{"formula": "bare W(110) vs. methylated amorphous SiO₂ standing in for SiOCH, σ(Si-CH₃) = 2.8 nm⁻², σ(OH) = 1.4 nm⁻²", "case": "initial uptake of tetrakis(dimethylamido)hafnium after the inhibitor acetylacetone (enol) (100 Pa; a full layer wherever it stays), precursor pressure at the surface 10 Pa", "xc": "transition-state theory on optB88-vdW//r2SCAN+rVV10 (no better than guessing on published processes)", "remark": "r2SCAN+rVV10 missed its lab check on sticking probabilities; first steps on ideal surfaces, not a film's selectivity; one patch of a glass that a learned potential made; the slab may have a lower form; this approach missed its lab check on selectivity; uptake on SiOCH may be too high; uptake on W(110) may be too high", "log10 of the relative uptake rate on W(110) versus SiOCH at 150 °C": -20.7, "log10 of the relative uptake rate on W(110) versus SiOCH at 250 °C": -18.8, "log10 of the relative uptake rate on W(110) versus SiOCH at 350 °C": -17.4}